Simulation summary

PBEsol on HSE06 geometries gives the vacancy–La complex (Va_O–La_Hf) in monoclinic hafnium oxide (charge 0, spin 1/2, on the O site with 3 Hf at a mean 2.08 Å, about C1 symmetry, nucleus: Hf with 6 O at 2.06 to 2.17 Å, with the most spin) a net spin within the atom's Voronoi cell of 0.227 electrons.
harmonic transition-state theory on rev-vdW-DF2 gives the reaction Cu(CF3C(O)CC(CF3)O)(hfac)* → Cu(hfac)* + CF3C(O)CC(CF3)O* on Al-terminated θ-CuAl2(001) (hfac: hexafluoroacetylacetonate) (remark: this method missed its lab check on barriers; the saddle has no imaginary mode on a rigid slab; the surface itself rearranges; further bonds break past the saddle) a base-10 logarithm of the forward reaction rate constant in s⁻¹ at 200 °C of 5.1, a base-10 logarithm of the forward reaction rate constant in s⁻¹ at 300 °C of 6.5, a base-10 logarithm of the forward reaction rate constant in s⁻¹ at 400 °C of 7.6 and a log₁₀(k_−1/s⁻¹), reverse step, per site with θ = 1 for each reacting adsorbate, T = 300 °C of -2.0.